| compound | symmetry | case | method | remark | Fe-Al bond length (most elongated bond of this type) under a tensile strain of 17.5% [Å] | Fe-Al bond length (most elongated bond of this type) under a tensile strain of 20% [Å] | Fe-Al bond length (most elongated bond of this type) under a tensile strain of 22.5% [Å] | Fe-Al bond length (most elongated bond of this type) under a tensile strain of 25% [Å] | Fe-Al bond length (most elongated bond of this type) under a tensile strain of 27.5% [Å] | Fe-Al bond length (most elongated bond of this type) under a tensile strain of 30% [Å] |
|---|---|---|---|---|---|---|---|---|---|---|
| FeAl | Pm-3m | in tension along [111], other stresses relaxed | r²SCAN | a lower, probably false magnetic state was set aside; run without spin, though a magnetic state lies lower at the highest stress; past the first instability in r2SCAN | 2.890 | 2.951 | 3.013 | 3.074 | 3.136 | 3.197 |